{"formula": "hexagonal ruthenium metal", "sg": "P63/mmc", "case": "atomic silicon adsorbed on the (0001) surface, hcp-hollow adsorption of Si at the close-packed B ledge (triangular riser), binding to 1 Ru in the edge row and 2 in the terrace, line density 1/(8.1 Å), unreconstructed (01-19) vicinal face, terraces of mean width 10.5 Å bounded alternately by A and B ledges", "xc": "DFT (PBEsol)", "vertical distance above the unrelaxed step edge [Å]": 1.62, "lateral distance from the unrelaxed step edge (positive towards the lower terrace) [Å]": -1.53, "minimum Si-Ru distance [Å]": 2.34}
{"formula": "cubic cobalt", "sg": "Fm-3m", "case": "atomic nitrogen adsorbed on the (111) surface, N adsorbed in a threefold fcc hollow at the close-packed B step (triangular microfacet), coordinated to 2 edge and 1 terrace Co, one adsorbate every 7.3 Å along the step, unreconstructed stepped (332) with 11.3 Å wide terraces", "xc": "DFT (PBEsol)", "vertical distance above the unrelaxed step edge [Å]": 1.02, "lateral distance from the unrelaxed step edge (positive towards the lower terrace) [Å]": -0.61, "minimum N-Co distance [Å]": 1.74}
{"formula": "cubic ruthenium aluminide", "sg": "Pm-3m", "case": "atomic oxygen adsorbed on the (110) surface, bulk-terminated (5 4 -1) vicinal surface with [1-11] steps and 10.9 Å wide terraces, O in a step site with 10.3 Å of step per O, coordinated to 1 Al and 1 Ru of the step edge", "xc": "DFT (PBEsol)", "vertical distance above the unrelaxed step edge [Å]": 1.01, "lateral distance from the unrelaxed step edge (positive towards the lower terrace) [Å]": 0.49, "minimum O-Al distance [Å]": 1.78}
{"formula": "cubic copper", "sg": "Fm-3m", "case": "atomic bromine adsorbed on the (100) surface, (9 -1 1) vicinal without reconstruction, 11.4 Å wide terraces separated by steps running along [011], step-bound Br with 1-fold coordination to edge Cu, Br–Br spacing 7.6 Å along the step", "xc": "DFT (PBEsol)", "vertical distance above the unrelaxed step edge [Å]": 1.85, "lateral distance from the unrelaxed step edge (positive towards the lower terrace) [Å]": 1.13, "minimum Br-Cu distance [Å]": 2.24}